[BEEF-vdW + harmonic transition-state theory on rescaled rev-vdW-DF2 geometries and vibrations] outward diffusion of H at the Mo(100) surface, the most weakly bound atom of an adsorbed layer of 10.1 H atoms/nm² (8 per cell), with the others left on the surface, from its most stable site up to 2.15 Å deep to that on the surface, no tunneling (remark: not checked against measurements; the saddle leads to a state with another adatom moved; almost no barrier, so only a formal rate): log₁₀(k/s⁻¹) at 200 °C = 13.0, log₁₀(k/s⁻¹) at 300 °C = 13.1, log₁₀(k/s⁻¹) at 400 °C = 13.1
[transition-state theory on r2SCAN+rVV10] SiO₂ in a low-density amorphous state, reaction Si-O + NH3 → Si-NH2 + H-O of one molecule with one Si-O bond, one typical bond, r = 1.61 Å, θ(Si–O–Si) = 146°, nearest neighbors of attacked Si: 4 O, of leaving O: 2 Si (remark: not checked against measurements; the glass is a bond-switching model; may be several orders of magnitude too high; rough, as the saddle's unstable mode wasn't resolved; the starting state may be no true minimum; no tunnelling or back reaction): log10 of the rate constant in s⁻¹ from the pre-reaction complex at 25 °C = -24.7
[RPBE + harmonic transition-state theory on rescaled rev-vdW-DF2 geometries and vibrations] inward diffusion of C at the TiN(100) surface, C areal density 1.4 nm⁻², initial state: most stable surface site, final state: most stable subsurface site no deeper than 2.15 Å (remark: not checked against measurements; run without spin, though it may be magnetic): log₁₀(k/s⁻¹) at 200 °C = 12.3, log₁₀(k/s⁻¹) at 300 °C = 12.4, log₁₀(k/s⁻¹) at 400 °C = 12.4
[transition-state theory on r2SCAN+rVV10] a-SiCN:H with 21 at.% H (modeled as Si₄₆N₃₂C₂₆H₂₈), reaction Si-N + H2 → Si-H + H-N of one molecule with one Si-N bond, attack at Si bearing 3 N and 1 C, one 1.81 Å bond chosen as representative, leaving N attached to 3 Si with its other bonds 113° and 121° from it (remark: not checked against measurements; the glass is a bond-switching model; other bonds change too; this glass's gap and easiest reactions may be those of defects; no tunnelling or back reaction): log10 of the rate constant in s⁻¹ from the pre-reaction complex at 400 °C = -1.8, log10 of the number of reactions per bond per second at 400 °C when equilibrated with the gas at 1 bar = -12.4, log10 of the rate constant in s⁻¹ from the pre-reaction complex at 900 °C = 4.0, log10 of the number of reactions per bond per second at 900 °C when equilibrated with the gas at 1 bar = -4.3